Computed values

BaGa$_{6}$Pd in P4/mmm, ε$_{biax}$ = +1% in the (001) plane
functional: GGA-PBEsol
remark: doubtful
electronic DOS in a window of about ±0.2 eV centered on the Fermi energy: 0.355 states/eV per atom